r2SCAN run on orthorhombic zirconium titanate (100) (Pmn2_1), 3.9 Å thick finished: EA = 3.19 eV
LDA run on monoclinic Ga8Se7S (Cm), ultrathin sheet, 2-layer slab (remark: doubtful) finished: IP = 5.74 eV
r2SCAN run on cubic PbGe (F-43m), neutral point defect V_Ge, 32 atoms per supercell finished: electronic DOS in a window of about ±0.4 eV centered on the Fermi energy = 0.338 states/eV per atom
PBE run on alpha-tungsten disilicide (001), 11.8 Å thick finished: surface energy σ = 2.50 J/m^2
PET-MAD-S 1.6 (machine-learned potential) run on GeAs (I4mm), (100) surface, 5.6 Å film finished: surface energy σ = 0.63 J/m^2
PBE run on monoclinic InGa3Al2N6 (Cm), neutral point defect V_N (next to 1 Al and 3 Ga), 24 atoms per supercell finished: mean outward displacement of first-shell atoms from the defect site = -0.018 Å, maximum change in position of a host atom = 0.088 Å
MACE-MPA-0 (machine-learned potential) run on monoclinic Si8GeC5Sn2 (Cm) finished: VRH shear modulus G = 35.54 GPa, VRH Young's modulus = 93.87 GPa, frequency of the highest optical mode at Γ in the computed cell = 741.4 cm⁻¹, ΔE_mix vs. P3m1 Si4Ge3Sn and P3m1 Si4C3Sn = 74.36 meV/atom
PBEsol run on monoclinic KNa2N9 (C2/m) finished: bulk modulus K = 23 GPa
PBE+D3(BJ) run on monoclinic HfTiS4 (P2/m), ultrathin sheet, number of layers: 1 finished: computed minimum direct band gap = 0.384 eV
HSE06@PBE run on monoclinic SnGeSe2 (P2_1/m), ultrathin sheet, 2-layer slab finished: EA = 3.84 eV
LDA run on Mg2Cu3Ag (R-3m), Au substituting for Cu, 8.33% Au (remark: doubtful: the k-mesh, or the interpolation on it, may be too coarse) finished: electronic DOS in a window of about ±0.4 eV centered on the Fermi energy = 0.368 states/eV per atom
PBE+D3 run on tetragonal Mg2SnSiN4 (100) (I-4), 4.7 Å thick finished: IP = 4.24 eV
revPBE run on ferroelectric LiTaO3 (R3c), (11-20) surface, 7.8 Å film (remark: doubtful: it includes the strain energy of another functional's geometry) finished: surface energy σ = 1.18 J/m^2
PBEsol run on Y2SSe2 (P-6m2), neutral Y vacancy (6-fold site), under -1% of biaxial strain in the (0001) plane (on the ordered crystal's own axes), 35-atom cell, from the pure elements finished: ΔE_f = 6.29 eV
PBE run on PdTe2 (P-3m1), (10-10) surface, 14.1 Å film finished: electronic DOS in a window of about ±0.2 eV centered on the Fermi energy = 0.390 states/eV per atom
r2SCAN run on monoclinic AuSn4 (C2/c), point defect As_Sn, substitution level 1/24 (remark: doubtful: this method may have relaxed the cell to another structure than the given one) finished: energy of substitution = 0.19 eV